DFT results

Na5LiBr6 (space group C2/m)
functional: r²SCAN+rVV10
first-neighbor distance r(Li–Br): 2.81 Å
first-neighbor distance r(Na–Br): 2.91 Å